Computed values

compound & system & theory & remark & result \\
\hline
4H-SiC & fluorine–scandium defect pair (Fᵢ–Sc(Si)), 4H polytype, charge +1, Cs symmetry, atom: the defect's F, with 1 C and 1 Sc as neighbours & DFT-r2SCAN & - & ∠C–F–Sc 147 ° \\
reaction CNH* → NH* + C* on Si-terminated HfSi(210) (axes b < c < a) & - & optB88-vdW//rev-vdW-DF2 & the same calculation in rev-vdW-DF2 missed its lab check; the surface itself rearranges; a much lower path may exist & transition-state energy relative to the adsorbed reactant 1.19 eV \\
cuprite (Cu₂O) & hydrogen–zinc defect pair (Hᵢ–Zn(Cu)), 0 charge state, slightly distorted from Cs to C1 symmetry & PBEsol at r2SCAN's lattice & the structure may be metastable in r2SCAN & bond length r(H–Zn) in the defect centre 1.641 angstrom \\
rupture of the Si-N bond of Si(NH₂)F₂-NHSiH₃ (cluster model of silicon nitride) in aqueous solution by the anion HO₂⁻ with its O-O bond kept & 3 extra explicit H2O, [etchant] = 1 M, associative pathway & PBE0-D3(BJ)/SMD//B3LYP-D4 & this method missed its lab check & free energy of adduct intermediate IM3 with respect to the isolated reactants at 25 °C -35.4 kJ/mol; relative Gibbs energy of TS4 (hydrogen transfer, 25 °C, separated reactants taken as zero) -22.8 kJ/mol; Gibbs free energy of the fourth intermediate (adduct) relative to the separated reactants at 25 °C -28.6 kJ/mol; relative free energy ΔG of the Si–N bond-breaking transition state TS5 at 25 °C (separated reactants taken as zero) -3.0 kJ/mol; Gibbs energy ΔG of the post-reactive complex relative to the reactants at infinite separation (25 °C) -44.9 kJ/mol \\